When AuMoTi₂ in #123 is calculated with GGA-PBEsol, the lowest optical phonon at the zone centre (negative if imaginary) is 119.8 cm⁻¹.

We ran HSE on the Al₄GaN₅(100) surface in #82 (7.0 Å thick film) and found that its ionization energy is 6.4 eV.

We ran r²SCAN on Au₂RhSc in #123 and found that its lattice constant a is 3.953 Å and its lattice constant c is 4.232 Å.

When the (10-10) surface of BaPdAg2 in R-3m (8.0 Å film) is calculated with TM (remark: doubtful: it includes the strain energy of another functional's geometry), the surface energy is 1.0 J/m2.

When an arsenic-on-bismuth substitution in Bi₂FeO₆ in #136 (1 out of 8) is calculated with r²SCAN, the density of states within about 0.4 eV of the Fermi level is 0.129 states/eV per atom, the spin polarisation near the Fermi level is -41.20 %, the net spin moment of the cell is 16.84 μB and the largest spin moment on one atom is 3.895 μB.

When Cu₂Co₂NbTa in #8 is calculated with r²SCAN+rVV10, the density of states within about 0.4 eV of the Fermi level is 1.151 states/eV per atom.

We ran r²SCAN+SOC on the InAg₄Au(100) surface in #65 (6.1 Å thick film) and found that its work function is 4.3 eV.

We ran MS0 on Na3BaSr2AsSb2 in Amm2 and found that its volume is 32 Å³/atom.

We ran GGA-PBEsol on the Bi₄SeTe₅(010) surface in #12 (4.3 Å thick film) and found that its surface energy is 0.3 J/m2.

We ran r²SCAN+D3(BJ) on the Ga₂BAs₃(100) surface in #119 (3.8 Å thick film) and found that its surface energy is 0.7 J/m2.

When a palladium-on-cobalt substitution (site 2 of 2) in Al₄Co₃Fe in #123 (1 out of 12) is calculated with mBEEF (remark: doubtful), the density of states within about 0.4 eV of the Fermi level is 0.376 states/eV per atom, the spin polarisation near the Fermi level is -9.43 %, the net spin moment of the cell is 0.963 μB and the largest spin moment on one atom is 0.883 μB.

We ran BEEF-vdW on Ni substituting for Pt in TaPtCuZn in F-43m (1 in 8) and found that its density of states within about 0.4 eV of the Fermi level is 0.404 states/eV per atom.

We ran HSE on ZnCdMg₂S₄ in #121 and found that its calculated widest gap near the Fermi level is 3.441 eV and its calculated gap between filled and empty levels is 3.441 eV.

When AgK₂Fr₃Sb₂ in #166 is calculated with r²SCAN, the bulk modulus is 15 GPa.

When the Nb₂Zr₃N₅(100) surface in #12 (18.4 Å thick film) is calculated with PET-OMat-S (machine-learned potential), the surface energy is 2.1 J/m2.

We ran optB88-vdW on AgRhBa₂N in #123 and found that its volume is 26 Å³/atom.

We ran r²SCAN on a neutral vanadium vacancy defect in WV₂ in #139 (27-atom supercell) and found that its density of states within about 0.4 eV of the Fermi level is 1.197 states/eV per atom.

We ran r²SCAN on the MoHfGe(100) surface in #62 (10.4 Å thick film) and found that its mean distance to the nearest neighbour is 2.601 Å, its distance between the film's outermost nuclei is 9.253 Å and its shortest distance between two atoms is 2.458 Å.

We ran HSE on SnPb₂Se₂Te in #156 and found that its lattice constant a is 4.402 Å and its lattice constant c is 10.88 Å.

When a neutral lanthanum vacancy defect in Cu₂YLa in #123 (32-atom supercell) is calculated with mBEEF, the density of states within about 0.4 eV of the Fermi level is 0.736 states/eV per atom.

When the BiSc₅Se₄(001) surface in #71 (9.7 Å thick film) is calculated with HSEsol, the work function is 3.2 eV.

We ran r²SCAN on a neutral Al vacancy (next to 11 Al and 1 Cu) in CuAl7 in P1 (32-atom cell) and found that its mean outward shift of the defect site's first shell of neighbours is -0.041 Å and its largest shift of a host atom is 0.133 Å.

We ran HSE on AgIr₃La₂Sb₄ in #115 and found that its density of states within about 0.4 eV of the Fermi level is 0.363 states/eV per atom.

We ran BEEF-vdW on the ScLa₂(10-10) surface in #155 (5.3 Å thick film) and found that its work function is 3.2 eV.

We ran r²SCAN on a neutral bismuth vacancy defect in BiAu₄Pd₃ in #139 (supercell size: 32 atoms, reference: pure elements) and found that its defect formation energy is 1.0 eV.

When a gold-on-palladium substitution (site 2 of 3) in Pd₄Lu₃ in #148 (1 out of 16) is calculated with GGA-PBEsol, the density of states within about 0.4 eV of the Fermi level is 0.492 states/eV per atom.

When a neutral nickel vacancy defect in NiTa in #123 (supercell of 32 atoms, under nickel-rich conditions) is calculated with BEEF-vdW (remark: doubtful: it includes the strain energy of another functional's geometry), the defect formation energy is 2.2 eV.

When the (100) surface of Ti2Pd2Ag in P4/mbm (14.8 Å film) is calculated with r²SCAN+D3(BJ)-ATM, the surface energy is 2.2 J/m2.

When the O3-type TiNaS₂(11-20) surface (10.4 Å thick film) is calculated with HISS (remark: doubtful: it includes the strain energy of another functional's geometry), the surface energy is 0.3 J/m2.

When AgPd₂Sc₄ in #166 is calculated with r²SCAN, the lattice constant a is 4.681 Å, the lattice constant c is 22.38 Å, the density is 5.871 g/cm³, the mean distance to the nearest neighbour is 2.791 Å and the shortest distance between two atoms is 2.760 Å.

When a neutral silver interstitial defect in PdZrSi in #62 (24-atom supercell) is calculated with r²SCAN, the calculated gap between filled and empty levels is 0.000 eV.

We ran HSE on an iron-on-vanadium substitution (site 1 of 2) in Ga₂RuV₅ in #115 (1 out of 20) and found that its substitution energy is 1.8 eV.